Calculated properties

## chlorinated monoclinic HfO2(-111), with 9.2 Cl per nm², ligand transfer Cl* + CH3COOH → CH3COO* + HCl, which hands CH3COO to a top Hf atom (originally bonded to 4 O and 3 Cl), 1.31 nm² cell
r2SCAN+rVV10 results
remark: not checked against measurements; a far lower form of the product probably exists; includes the strain of a crowded layer
reaction energy from the separated reactants to the adsorbed products, before desorption: -0.26 eV